Simulation summary

compound & system & functional & remark & height of the monolayer's topmost atom above that of the uncoated surface, excluding hydrogen atoms [Å] \\
\hline
bare Cu(111) surface & ordered monolayer of the alcohol C4H10O (R-OH → RO* + ½ H2, R = butyl), 4.55 molecules per nm², 1 per cell & rev-vdW-DF2 & this kind of calculation missed its lab check & 5.4 \\